When a surface Ru atom (bonded to 9 Ru, and to C and Hf of the adsorbate; 0.1 Å above the adsorbate-free surface's top heavy atom; one of 2 alike) beside intact adsorbed Hf(MeCp)2Me(OMe) on uncovered (0001) face of ruthenium (coverage 0.63 per nm²) is calculated with PBEsol ΔSCF on r2SCAN+rVV10 geometries (remark: its lab check passed, but had no case like this; partly dissociated, with a bond stretched by over 18%; at best metastable, as a reacted form is lower), the EB(Ru 3d5/2) (EF = 0, calibrated to one experimental line) is 279.75 eV and the binding energy offset of the ruthenium 3d5/2 photoemission peak from the substrate's own peak is -0.24 eV.